Computed values

[RPBE//rev-vdW-DF2] the reaction Mo(C6H6)(CO)3* → Mo(cyclo[CCHCHCHCHCH])(CO)3* + H* on Mo(110) precovered with 11.4 O per nm², 1.75 nm² cell (remark: the layer rearranges into a higher form than its reference, and a lower one may exist; the layer has a lower arrangement that the search missed; the reactant is unbound in this method, so this means little): activation barrier from the adsorbed reactant = 1.91 eV
[optB88-vdW//rev-vdW-DF2] ligand dissociation step (cyclo[CCHCHCHCHCH])Ru(CHD)(ad) → cyclo[CCHCHCHCHCH](ad) + Ru(CHD)(ad) on the (0001) facet of Ru, chd: 1,3-cyclohexadiene (remark: the same calculation in rev-vdW-DF2 missed its lab check): activation barrier from the adsorbed reactant = 0.53 eV
[r²SCAN+rVV10//rev-vdW-DF2] surface decomposition of SiBr2I* to SiBrI* + Br* on the Si termination of tetragonal-phase WSi2(112) (remark: the same calculation in rev-vdW-DF2 missed its lab check; the saddle is mainly another motion than the bond's breaking): activation barrier from the adsorbed reactant = 0.09 eV
[optB88-vdW//rev-vdW-DF2] dissociation of adsorbed SiBrCl3 into SiCl3* and Br* on Si-terminated Mo3Si(110) (remark: the same calculation in rev-vdW-DF2 missed its lab check; an adsorbed state has a lower form, perhaps behind a barrier; DFT didn't follow the whole path): activation barrier from the adsorbed reactant = 0.22 eV
[r²SCAN+rVV10//rev-vdW-DF2] C2H5(ads) → C2H4(ads) + H(ads) on the Co(0001) surface (remark: the same calculation in rev-vdW-DF2 missed its lab check): activation barrier from the adsorbed reactant = 0.26 eV
[r²SCAN+rVV10//rev-vdW-DF2] the reaction SiIN(C(CH3)(NCH(CH3)2))(CH(CH3)2)* → iPr-amd* + SiI* on Si-terminated NiSi2(111), iPr-amd: N,N'-diisopropylacetamidinate (remark: the same calculation in rev-vdW-DF2 missed its lab check; the surface itself rearranges; a lower path, on which other bonds change too, may exist): activation barrier from the adsorbed reactant = 1.22 eV
[optB88-vdW//rev-vdW-DF2] surface reaction CH2C_ads → CH2_ads + C_ads at the Al-terminated (110) surface of Al3Ta (remark: the same calculation in rev-vdW-DF2 missed its lab check): activation barrier from the adsorbed reactant = 1.81 eV
[r²SCAN+rVV10//rev-vdW-DF2] splitting of surface-bound SiH3Cl into surface-bound SiH3 and one chlorine adatom on the molybdenum/silicon-terminated (110) face of tetragonal MoSi2 (remark: the same calculation in rev-vdW-DF2 missed its lab check; it probably has a faster way to split): activation barrier from the adsorbed reactant = 0.13 eV, energy of the transition state relative to the gas-phase reactant = -1.50 eV
[rev-vdW-DF2] CHNH2(a) → CNH2(a) + H(a) on NiSi(111)-Ni/Si (remark: this method missed its lab check): activation barrier from the adsorbed reactant = 1.33 eV
[optB88-vdW//rev-vdW-DF2] the reaction Ta(N(CH3)2)5(NH)* → Ta(N(CH3)2)4(NH)* + N(CH3)2* on N-terminated ε-TaN(10-11) (remark: the same calculation in rev-vdW-DF2 missed its lab check): activation barrier from the adsorbed reactant = 0.64 eV
[rev-vdW-DF2] the reaction Rh(CH2CCH2)* → Rh* + CH2CCH2* on Si-terminated MnP-type RhSi(011) (axes b < a < c) (remark: this method missed its lab check; a much lower path may exist): activation barrier from the adsorbed reactant = 1.20 eV
[optB88-vdW//rev-vdW-DF2] the reaction AlH3(N(CH3)3)* → AlH3* + N(CH3)3* on Ir(111) (remark: the same calculation in rev-vdW-DF2 missed its lab check; it probably has a faster way to split; only an estimate, as no saddle converged): activation barrier from the adsorbed reactant = 1.77 eV, energy of the transition state relative to the gas-phase reactant = -2.50 eV
[rev-vdW-DF2] dissociation of adsorbed CHNH into HCN* and H* on Si-terminated TaSi2(10-12) (remark: this method missed its lab check; the surface itself rearranges): activation barrier from the adsorbed reactant = 1.08 eV
[r²SCAN+rVV10//rev-vdW-DF2] reaction Al(CH3CH(CH2)CH3)2(CH3)* → Al(CH3CH(CH2)CH3)(CH3)* + CH3CH(CH2)CH3* on Al-terminated Al3Ti(110) (remark: the same calculation in rev-vdW-DF2 missed its lab check): activation barrier from the adsorbed reactant = 0.29 eV, energy of the transition state relative to the gas-phase reactant = -0.82 eV
[rev-vdW-DF2] reaction SiHCl2* → SiCl2* + H* on Si-terminated ZrSi2(021) (axes c < a < b) (remark: this method missed its lab check; the barrier may be too low, as DFT didn't follow the whole path): activation barrier from the adsorbed reactant = 0.43 eV
[rev-vdW-DF2] CHCHCHCC* → CHCHCH* + C2* on Si-terminated PtSi(011) (b < a < c) (remark: this method missed its lab check; the surface itself rearranges): activation barrier from the adsorbed reactant = 2.07 eV
[rev-vdW-DF2] surface decomposition of CH3CH* to CH3C* + H* on the Al termination of θ-CuAl2(001) (remark: this method missed its lab check; the surface itself rearranges): activation barrier from the adsorbed reactant = 1.34 eV
[r²SCAN+rVV10//rev-vdW-DF2] the reaction N2O* → NO* + N* on Rh(111) (remark: the same calculation in rev-vdW-DF2 missed its lab check; the slab's lower magnetic state isn't used): activation barrier from the adsorbed reactant = 0.16 eV, energy of the transition state relative to the gas-phase reactant = -0.63 eV
[optB88-vdW//rev-vdW-DF2] the reaction Ti(NH2)CpCl3* → Ti(NH2)CpCl2* + Cl* on N/Ti-terminated TiN(100) (remark: the same calculation in rev-vdW-DF2 missed its lab check): activation barrier from the adsorbed reactant = 0.75 eV
[RPBE//rev-vdW-DF2] dissociation of adsorbed CH3CH(CH3)NCHCH3 into CH3CH(CH3)NCCH3* and H* on Si-terminated CoSi2(111) (remark: the barrier may be too low, as DFT didn't follow the whole path; the reactant is unbound in this method, so this means little): activation barrier from the adsorbed reactant = 0.38 eV
[r²SCAN+rVV10//rev-vdW-DF2] the reaction BHCl* → BCl* + H* on W(110) (remark: the same calculation in rev-vdW-DF2 missed its lab check): activation barrier from the adsorbed reactant = 0.21 eV
[r²SCAN+rVV10//rev-vdW-DF2] Co(CO)2(NO)* → Co(CO)(NO)* + CO* on Co/Si-terminated CoSi(100) (remark: the same calculation in rev-vdW-DF2 missed its lab check; the slab's lower magnetic state isn't used): activation barrier from the adsorbed reactant = 0.08 eV
[optB88-vdW//rev-vdW-DF2] dissociation of adsorbed Al(N(CH3)2)F into adsorbed Al(N(CH3)2) and adsorbed F on the Al-terminated RuAl(100) surface (remark: the same calculation in rev-vdW-DF2 missed its lab check): activation barrier from the adsorbed reactant = 0.77 eV
[RPBE//rev-vdW-DF2] surface reaction CH3NCH_ads → CH3N_ads + CH_ads on NbSi2(10-12), Si termination: activation barrier from the adsorbed reactant = 0.73 eV
[optB88-vdW//rev-vdW-DF2] the reaction CNH* → CN* + H* on Sc/Si-terminated ScSi(010) (axes c < a < b) (remark: the same calculation in rev-vdW-DF2 missed its lab check): activation barrier from the adsorbed reactant = 1.08 eV
[optB88-vdW//rev-vdW-DF2] reaction Ti(CH3NCH2)(N(CH3)2)Cl2* → Ti(N(CH3)2)Cl2* + CH3NCH2* on Si-terminated C54-TiSi2(111) (remark: the same calculation in rev-vdW-DF2 missed its lab check; only an estimate, as no saddle converged): activation barrier from the adsorbed reactant = 0.78 eV
[RPBE//rev-vdW-DF2] SiI3N(CH3)2* → SiI2N(CH3)2* + I* on Si-terminated TiSi(210) (b < c < a): activation barrier from the adsorbed reactant = 0.12 eV, energy of the transition state relative to the gas-phase reactant = 0.21 eV
[r²SCAN+rVV10//rev-vdW-DF2] reaction cyclo[CCCHCHCH]* → CCHCHCHC* on Al-terminated γ-TiAl(110) (remark: the same calculation in rev-vdW-DF2 missed its lab check; the slab's lower magnetic state isn't used): activation barrier from the adsorbed reactant = 0.23 eV
[RPBE//rev-vdW-DF2] Mo(NH2)F5* → Mo(NH)F5* + H* on the Mo/N-terminated β-Mo2N(001) surface: activation barrier from the adsorbed reactant = 1.28 eV